DFT results

TiRuFeGe [F4̄3m] by SCAN+rVV10 => calculated smallest direct gap 0.643 eV